r2SCAN+rVV10 gives LiNbO3-type lead nickelate a maximum local magnetic moment of 1.56 μB, a Js of 0.00 T, a magnitude of the spin polarisation of the Fermi-level density of states of 0.0 % and an energy of the lowest non-ferromagnetic order relative to the ferromagnetic state of -86 meV per magnetic atom.
r2SCAN+U gives Li4Fe5(PO4)6 (P-1) a relative volume increase over the lattice with all lithium extracted of 4.0 %, a mean deinsertion voltage from the starting composition to the Li-free host of 4.93 V, an average lithium binding energy Eb of 4.93 eV per atom, an E_hull of the fully Li-depleted phase (that phase excluded from the hull) of 102 meV/atom and an energy above hull after full Li removal of 102 meV/atom.